{"formula": "MgHf2In3", "sg": "P4/mmm, #123", "xc": "LDA", "N(E) within ~0.2 eV of EF [states/eV per atom]": 0.494}
{"formula": "(010)-oriented Sr3Ga4 surface", "sg": "Immm, #71", "case": "9.4-Å-thick slab", "xc": "PBEsol", "electron work function [eV]": 2.9}
{"formula": "ordered W0.25Mo0.75SeTe", "sg": "Pmm2, #25", "case": "neutral Se vacancy (V_{Se}) (next to 3 Mo), 24-atom host supercell", "xc": "HSE06", "calculated widest gap in the density of states around EF [eV]": 0.516, "calculated gap between the highest occupied and lowest unoccupied levels [eV]": 0.516}
{"formula": "MnNi3Ga", "sg": "C2/c, #15", "xc": "PBEsol", "lattice parameter a [Å]": 4.246, "lattice parameter b [Å]": 12.89, "c-axis length [Å]": 4.252, "crystallographic density Dx [g cm⁻³]": 8.884, "average distance from each atom to its closest neighbor [Å]": 2.465, "conventional unit-cell parameter β [deg]": 104.9}